Simulation summary

formula, case, method, remark, result
bare W(110), "reaction [CHO2]* + MoCl5 → Cl* + [CHO2]MoCl4* at a full inhibitor layer of HCOOH (bound by HCOOH → CHO2* + ½ H2; 7.4 per nm²), 1.48 nm² cell", r²SCAN+rVV10, not checked against measurements, "TS energy relative to separated reactants -0.46 eV; ETS − EIS, with the adsorbed state as initial state (IS) 1.53 eV; ΔE, separated reactants → adsorbed products -1.54 eV"
non-crystalline Si₃N₄ with 4.3 surface NH₂ and 4.3 surface NH per square nanometer, "reaction [C7H5O2]* + MoCl5 → Cl* + [C7H5O2]MoCl4 at a full inhibitor layer of benzoic acid (bound by PhCOOH + NH2* → C7H5O2* + NH3; 4.3 per nm²), 1.16 nm² cell", r²SCAN+rVV10, "not checked against measurements; from a constrained structure, not a true saddle; its edge-sharing tetrahedra may be unusually reactive; one patch of a glass that a learned potential made; the slab has a lower form", "TS energy relative to separated reactants 3.56 eV; ETS − EIS, with the adsorbed state as initial state (IS) 4.22 eV"